Computed values

PET-MAD-S 1.6 (machine-learned potential) run on trigonal LiSrZnF6 (space group P312, #149) finished: ΔEf = -2.97 eV/atom
SG4 run on orthorhombic GaAl2N3 (space group Immm, #71) finished: ΔEf = -0.89 eV/atom
BLYP run on hexagonal ZrNiAuAl (space group P-6m2, #187) (remark: doubtful: it includes the strain energy of another functional's geometry) finished: ΔEf = -0.58 eV/atom
HSE06 run on PdCu4As (space group F-43m) finished: ΔEf = 0.02 eV/atom
TM run on YNi2SiP (space group I4mm) finished: ΔEf = -1.05 eV/atom
rVV10 run on monoclinic Pd2Al (space group C2/m, #12) (remark: doubtful: it includes the strain energy of another functional's geometry) finished: ΔEf = -0.66 eV/atom
rMS-RPBEl run on monoclinic K2AsBr5 (space group C2, #5) finished: ΔEf = -1.11 eV/atom
LDA run on trigonal Ca2Al2Se5 (space group P-3m1, #164) finished: ΔEf = -1.33 eV/atom
LDA run on rhombohedral Na2CaPbCl6 (space group R3, #146) finished: ΔEf = -2.08 eV/atom
PBEsol run on LuInSe2 (space group R-3m) finished: ΔEf = -1.22 eV/atom
LDA run on orthorhombic MgZn3Te2SSe (space group Amm2, #38) finished: ΔEf = -0.68 eV/atom
HSE06 run on SrGaAlTe4 (space group P4/nbm) finished: ΔEf = -0.95 eV/atom